Simulation summary

According to DD-PBE0 on HSE06 geometries, a phosphorus–carbon defect pair (P_Si–C_i) in 4H-silicon carbide (4H polytype, charge 0, spin 1/2, on the hexagonal site of Si, about Cs symmetry, nucleus: C with 1 C at 1.40 Å and 3 Si at 1.83 to 1.88 Å, 1.4 Å from the atom with the most spin) has a ¹³C Fermi contact term a of -5.00 MHz, a b(¹³C) (where A∥ = a + 2b) of 12.1 MHz and a net spin within the atom's Voronoi cell of 0.123 electrons.